First-principles data

RPBE//rev-vdW-DF2 gives the reaction Mo(N(CH3)2)4* + H* → Mo(N(CH3)2)3* + HN(CH3)2* on Mo(110) precovered with 11.4 H per nm² (1.75 nm² cell) (remark: the clean surface's cell may differ in width) a transition-state energy relative to that on the clean surface, both referenced to the gas phase of 1.23 eV. rev-vdW-DF2 gives the reaction Si3H8* + Cl* → SiH3SiH2SiH2* + HCl* on Si-terminated C54-TiSi2(111) precovered with 10.3 Cl per nm² (1.36 nm² cell) (remark: this method missed its lab check on clean surfaces' barriers; the layer has a lower arrangement that the search missed; the barrier may be too high, as the path starts above the reactants' lowest state; the surface itself rearranges; may include a further rebuilding of the surface; it binds differently on the clean surface) a transition-state energy relative to that on the clean surface, both referenced to the gas phase of 2.65 eV. rev-vdW-DF2 gives the reaction H2* → 2 H* on Al-terminated θ-CuAl2(001) precovered with 2.7 (Cp) per nm² (1.83 nm² cell) (remark: this method missed its lab check on clean surfaces' barriers; the clean surface's cell may differ in width) a transition-state energy relative to that on the clean surface, both referenced to the gas phase of 0.40 eV. RPBE//rev-vdW-DF2 gives the reaction RuCp2* → Ru(Cp)* + (Cp)* on Ru(0001) precovered with 3.8 NH per nm² (1.59 nm² cell) (remark: the saddle is mainly another motion than the bond's breaking; it binds differently on the clean surface; the clean surface's value is doubtful) a transition-state energy relative to that on the clean surface, both referenced to the gas phase of 0.85 eV.